Simulation summary

- scandium indium nitride ScInN2 [R-3m, #166]: DFT (PBE) directional harmonic mean hole mass ⟨1/mh*⟩⁻¹ 0.414 m_e
- In2AsSb [P-4m2]: DFT (PBEsol) bulk modulus K 48 GPa
- wurtzite cadmium monosulfide, +3% uniaxial strain along [11-20]: AM05 lowest ω_opt(Γ) (< 0 if imaginary) 44.26 cm-1
- tungsten chromium oxide WCr3O12 [Pm, #6], +3% biaxial strain in the (001) plane: rVV10 lattice parameter a 4.237 Å, unit-cell edge length b 3.629 Å, unit-cell parameter c 12.89 Å, theoretical density 4.453 g cm⁻³, mean distance to the closest neighbouring atom 1.697 Å, shortest W nearest-neighbour distance 1.720 Å
- gallium orthotantalate [P3121, #152]: DFT-LDA formation energy per atom -2.6 eV atom⁻¹
- Ga2PAs [Cm, #8], -1% biaxial strain in the (100) plane: GLLB-SC me* 0.18 m_e
- Ti3Hf2C2N3 [R3m], +2.4% biaxial strain in the (0001) plane: DFT (PBE) relative change in the (0001) interplanar spacing -1.270 %
- Ni2SiGe2 [P63/mmc]: DFT (PBE) formation energy per atom -0.2 eV atom⁻¹
- In3P2As [Imm2, #44]: DFT (PBEsol) formation energy per atom -0.2 eV atom⁻¹
- magnesium zinc oxide MgZn4O5 [I-4m2, #119]: DFT (PBEsol) directional harmonic mean hole mass ⟨1/mh*⟩⁻¹ 0.624 m_e
- gallium aluminum arsenide Ga3AlAs4 [Pmm2, #25], +2% uniaxial strain along [100]: DFT (PBEsol) theoretical lowest direct bandgap 0.607 eV; vs measured: Ga0.75Al0.25As (alloy, F-43m): band gap 1.81 eV (film, 300 K, direct, reflectivity)
- NbReS2Se2 [P3m1, #156]: PBE+D3(BJ) electronic density of states near the Fermi level (within about 0.2 eV) 0.739 states/eV per atom, electron spin polarization in an energy window around EF 8.79 %, maximum local spin moment 0.151 Bohr magnetons
- Al4B3P7 [Cm, #8]: DFT-LDA (remark: doubtful) directional harmonic mean hole mass ⟨1/mh*⟩⁻¹ 0.453 m_e
- lanthanum iron gallium oxide LaFeGa2O6 [I-42m, #121]: DFT (PBEsol) me* 1.71 m_e
- CdZn4SSe4 [R3m, #160]: revPBE+D3(BJ) directional harmonic mean hole mass ⟨1/mh*⟩⁻¹ 0.341 m_e
- PbCuOF [P4/nmm, #129]: SevenNet-0 (machine-learned potential) (remark: without LO-TO splitting) top zone-centre optical mode 274 cm-1